CsLiGa<sub>2</sub>I<sub>8</sub> (R-3) by r2SCAN+rVV10 -> mean Bader basin volume (Cs) 41.5 Å³, mean Bader basin volume (Li) 4.3 Å³, mean Bader basin volume (Ga) 15.4 Å³, mean Bader basin volume (I) 48.7 Å³
Hf<sub>6</sub>SnSb<sub>2</sub> (P-62m) by r2SCAN meta-GGA -> states at the Fermi level per eV per atom of its element (Hf 5d) 0.37, states at the Fermi level per eV per atom of its element (Sn 5s) 0.006, states at the Fermi level per eV per atom of its element (Sn 5p) 0.039, states at the Fermi level per eV per atom of its element (Sb 5s) 0.003, states at the Fermi level per eV per atom of its element (Sb 5p) 0.047
CaBiO<sub>3</sub> (C2/c) by r2SCAN meta-GGA -> elastic constant (C44) 36.8 GPa, elastic constant (C55) 64.0 GPa, elastic constant (C66) 58.0 GPa, elastic constant (C15) 2.6 GPa, elastic constant (C25) 9.3 GPa, elastic constant (C35) -10.1 GPa
La<sub>3</sub>Cu<sub>7</sub>Si<sub>4</sub> (C2/m) by r2SCAN meta-GGA -> interband ε2 (3 eV) 15, interband ε2 (5 eV) 8.6
Ca2NiPt3Sb4 (P-4m2) by r2SCAN meta-GGA -> formation energy -0.7 eV per atom
La<sub>2</sub>PdAu (P2<sub>1</sub>/m) by r2SCAN meta-GGA -> permittivity at 633 nm (ε1) -3.9, permittivity at 633 nm (ε2) 12
Cs2Cu2US4 (C2/m, #12) by r2SCAN+rVV10 -> distance to the next valence band of its spin 0.37 eV
Rb<sub>3</sub>SrNp<sub>2</sub>O<sub>9</sub> (P-3m1) by r2SCAN meta-GGA -> magnetic moment 0.0 μB per atom
Ca<sub>2</sub>SnSe<sub>3</sub> (P-3m1) by r2SCAN+rVV10 -> gap slope with pressure -10.1 meV/GPa, theoretical gap slope with log volume 0.54 eV, theoretical least direct gap slope with log volume 0.54 eV, hydrostatic bulk modulus 54.0 GPa
Nd2Zn15Ge2 (R-3m) by r2SCAN meta-GGA -> bulk modulus 88 GPa
Pd<sub>14</sub>CuGa (Amm2) by r2SCAN meta-GGA -> theoretical band gap 0.0 eV
La2Rh2Al (C2/c) by r2SCAN meta-GGA -> shear modulus 18.2 GPa, Young's modulus 51.0 GPa, Poisson ratio 0.40, density 7.62 g/cm³, hydrostatic bulk modulus 87.1 GPa, universal anisotropy index 2.0